Calculated properties

formula; system; method; remark; quadrupole coupling C_Q of ¹⁷O [MHz]
low-density non-crystalline InGaZnO4 (mass density 5.24 g/cm³); "O atom (bonded to 1 In, 1 Ga and 2 Zn; 2.89 Å from the defect) at interstitial H (charge -1; as H on metal; nearest metals Zn at 1.7 Å, Zn at 1.8 Å, Zn at 2.9 Å, In at 3.0 Å and Ga at 3.6 Å)"; HSE06 on r2SCAN geometries; "such values missed their lab check; a learned potential made the glass; usually not the lowest form at this charge; includes a lasting rearrangement of the glass"; -2.13